First-principles data

At the LDA level, a 3-layer stack of BN in Ab Ba Ab stacking (stacking notation starts at the bottom, capitals mark anions) (remark: not checked against measurements) shows a V_2 − V_1 (mean electrostatic potential at each layer's atoms, layers numbered from the bottom) of 16.9 mV and a V_3 − V_2 (mean electrostatic potential at each layer's atoms, layers numbered from the bottom) of -16.9 mV.

According to HSE06 on r²SCAN+rVV10 geometries, a 7-layer stack of WS2 in AbA BcB CaC AbA BcB CaC AbA stacking (sites lettered from the bottom, anions in capitals) (remark: not checked against measurements) has a V_2 − V_1 (mean electrostatic potential at each layer's atoms, layers numbered from the bottom) of -41.5 mV, a V_3 − V_2 (mean electrostatic potential at each layer's atoms, layers numbered from the bottom) of -49.2 mV, a V_4 − V_3 (mean electrostatic potential at each layer's atoms, layers numbered from the bottom) of -49.8 mV, a V_5 − V_4 (mean electrostatic potential at each layer's atoms, layers numbered from the bottom) of -49.8 mV, a V_6 − V_5 (mean electrostatic potential at each layer's atoms, layers numbered from the bottom) of -49.7 mV and a V_7 − V_6 (mean electrostatic potential at each layer's atoms, layers numbered from the bottom) of -54.3 mV.

According to HSE06 on r²SCAN+rVV10 geometries, a 5-layer stack of WSe2 in AbA BcB AbA BaB CbC stacking (sites lettered from the bottom, anions in capitals) (remark: not checked against measurements) has a V_2 − V_1 (mean electrostatic potential at each layer's atoms, layers numbered from the bottom) of -35.9 mV, a V_3 − V_2 (mean electrostatic potential at each layer's atoms, layers numbered from the bottom) of 44.2 mV, a V_4 − V_3 (mean electrostatic potential at each layer's atoms, layers numbered from the bottom) of 0.9 mV and a V_5 − V_4 (mean electrostatic potential at each layer's atoms, layers numbered from the bottom) of 36.5 mV.

According to HSE06 on r²SCAN+rVV10 geometries, MoS2 (5 ML, AbA BcB AbA BaB AcA stacking) (stacking notation starts at the bottom, capitals mark anions) (remark: not checked against measurements) has a V_2 − V_1 (mean electrostatic potential at each layer's atoms, layers numbered from the bottom) of -42.5 mV, a V_3 − V_2 (mean electrostatic potential at each layer's atoms, layers numbered from the bottom) of 50.0 mV, a V_4 − V_3 (mean electrostatic potential at each layer's atoms, layers numbered from the bottom) of -0.2 mV and a V_5 − V_4 (mean electrostatic potential at each layer's atoms, layers numbered from the bottom) of -56.2 mV.

According to HSE06 on r²SCAN+rVV10 geometries, a stack of α-In2Se3-type Ga2Se3 (fourfold side up), α-In2Se3-type Ga2Se3 (fourfold side down) and α-In2Se3-type Ga2Se3 (fourfold side down) (bottom to top) in AcBbA BaAcB AbBcA stacking (stacking notation starts at the bottom, capitals mark anions) (remark: not checked against measurements) has a V_2 − V_1 (mean electrostatic potential at each layer's atoms, layers numbered from the bottom) of 7.6 mV and a V_3 − V_2 (mean electrostatic potential at each layer's atoms, layers numbered from the bottom) of -1271.6 mV.